We ran r²SCAN+D3(BJ)-ATM on the Sr$_{2}$ZnO$_{3}$ (001) surface (C2/c) (5.9 Å slab) and found that its surface energy per unit area is 1.3 J/m^2. When the Y$_{2}$ZrRh$_{3}$ (10$\bar{1}$0) surface (P$\bar{3}$m1) (16.3 Å slab) is calculated with hybrid DFT (HSE06) (remark: doubtful: it includes the strain energy of another functional's geometry), the surface energy per unit area is 1.3 J/m^2. When the LaScO$_{3}$ (001) surface (P2$_{1}$/m) (12.8 Å slab) is calculated with r²SCAN+rVV10, the surface energy per unit area is 0.8 J/m^2. We ran vdW-DF2 on the (001) surface of Au6CuAl2 (Fmmm) (18.6 Å film) (remark: doubtful: it includes the strain energy of another functional's geometry) and found that its surface energy per unit area is 0.6 J/m^2.